Calculated properties

Within DFT-LDA, NiPt4WMoSi5 (Pm, #6) (remark: doubtful: it includes the strain energy of another functional's geometry) is found to have an energy of mixing from Mo2Pt4NiSi5 and W2Pt4NiSi5 in the Pm structure of -4.407 meV/atom.